Calculated properties

crystal & space group & functional & net magnetic moment μ [μB/atom] \\
\hline
monoclinic BrSeTa & C2/m & vdW-DF-cx & 0.00 \\